DFT results

## orthorhombic CoPRuSi (space group Pmn21, orthorhombic)
DFT (r2SCAN) results
calculated density: 7.34 g/cc
ΔE vs. competing phases: 23 meV/atom
cohesive energy Ec: 5.34 eV atom⁻¹
DOS at EF: 0.13 per eV per atom

## rhombohedral Al3C (space group R-3m, rhombohedral)
DFT (r2SCAN) results
calculated density: 2.90 g/cc
ΔE vs. competing phases: 119 meV/atom
cohesive energy Ec: 4.62 eV atom⁻¹
DOS at EF: 0.25 per eV per atom